At the HSE level, the As_N–N_i center in gallium nitride (M_tot = 1 μ_B at q = +2, M_tot = 0 μ_B at q = +1) (remark: it has rearranged away from the named sites; one charge is never the lowest (negative U); the pair isn't bound at some charges; such values missed their lab check) shows a Franck–Condon shift dFC in charge state +2, from the geometry of charge state +1 of 0.60 eV, a Huang–Rhys factor for lattice relaxation after the charge-state change +1 → +2, evaluated in charge state +2 of 16, an energy of the effective phonon mode at charge +2, 1D configuration coordinate for the +2/+1 transition of 32 meV, a Franck–Condon shift dFC in charge state +1, from the geometry of charge state +2 of 0.67 eV, a Huang–Rhys factor for lattice relaxation after the charge-state change +2 → +1, evaluated in charge state +1 of 17 and an energy of the effective phonon mode at charge +1, 1D configuration coordinate for the +2/+1 transition of 34 meV.